DFT results

Within HSE, a thin (11-20)-oriented layer of Cu1 In2 Ni2 (~8 Å thick, indexed on the ordered crystal's axes) is found to have a WF of 4.33 eV.
Within HSE06+D3(BJ), neutral V$_{\mathrm{Se}}$ (site 5 of 8) in Pt2 Se8 Sn1 Ta1 (Pm, #6) (supercell size: 24 atoms, reference: pure elements) (remark: doubtful: it includes the strain energy of another functional's geometry) is found to have a formation energy of 2.08 eV.
The (10-10) surface of YbZnPb (P63mc) (8.1 Å film) was studied in HSE (remark: doubtful: it includes the strain energy of another functional's geometry), where its surface energy σ equals 1.00 J/m2.
Within GGA-PBEsol, a neutral Mg vacancy in MgHf3N4 (Pm-3m) (32-atom cell) (remark: doubtful) is found to have a near-Fermi-level density of states (DOS, window half-width ≈ 0.4 eV) of 0.125 states/eV per atom.
The (010) facet of As2 S1 Sc3 (Immm, #71) (10.7 Å thick film) was studied in MS-PBEl, where its WF equals 3.26 eV.
Within optB88-vdW, Lu1 Na1 O1 S1 (Fdd2, #43) (remark: doubtful: it includes the strain energy of another functional's geometry) is found to have a ΔE$_{mix}$ vs. I41/amd NaLuO$_2$ and I41/amd NaLuS$_2$ of 189.9 meV atom⁻¹.
The (001) facet of gallium phosphide (P4$_2$/mnm, #136) (5.8 Å thick film) was studied in HSE, where its mean nearest-neighbor separation equals 2.335 angstrom, its slab thickness between the outermost nuclei equals 4.203 angstrom and its shortest interatomic contact equals 2.327 angstrom.
Within HSE, Y2PtSi3 (Fmmm) is found to have a near-Fermi-level density of states (DOS, window half-width ≈ 0.4 eV) of 0.296 states/eV per atom.
Within PBEsol+DMFT, the (11-20) surface of FePt2Ni2 (R3m) (5.3 Å film) is found to have a maximum PM-phase persistent d-shell moment of 2.889 Bohr magnetons and a highest instantaneous on-site magnetic moment of the d electrons of 3.012 Bohr magnetons.
ordered SrMo$_{0.5}$W$_{1.5}$S$_6$ (C2, #5) was studied in mBEEF (remark: doubtful: it includes the strain energy of another functional's geometry), where its ΔE$_{mix}$ vs. C2/m SrW$_2$S$_6$ and C2/m SrMo$_2$S$_6$ equals -1.677 meV atom⁻¹.
Neutral Ga$_{\mathrm{Sb}}$ (site 2 of 2) in Ga3 P1 Sb2 (R3, #146) (supercell size: 24 atoms, reference: pure elements) was studied in SCAN+rVV10 (remark: doubtful: it includes the strain energy of another functional's geometry), where its formation energy equals 1.26 eV.
Within r2SCAN+D3(BJ), the (100) facet of In1 Rh3 (Pmmn, #59) (9.0 Å thick film) is found to have a near-Fermi-level density of states (DOS, window half-width ≈ 0.2 eV) of 1.194 states/eV per atom.
Within r2SCAN+SOC, neutral V$_{\mathrm{Zr}}$ (14-fold site) in Ir1 N1 Zr3 (Cmcm, #63) (calculated in a cell of 30 atoms) is found to have a near-Fermi-level density of states (DOS, window half-width ≈ 0.4 eV) of 0.621 states/eV per atom.
An ultrathin sheet of stannous chloride (C2/m, #12) (2-layer) was studied in LDA, where its E$_{vac}$ − E$_{CBM}$ equals 4.11 eV.
Within GGA-PBEsol, a neutral H interstitial in cubic Hf3N4 (I-43d) (28-atom cell, N-rich) is found to have a formation energy of 2.08 eV.
In$_{\mathrm{Mg}}$ in magnesium silicide (Fm-3m, #225) (site fraction 1/16) was studied in LAK (remark: doubtful), where its energy of substitution equals 1.01 eV.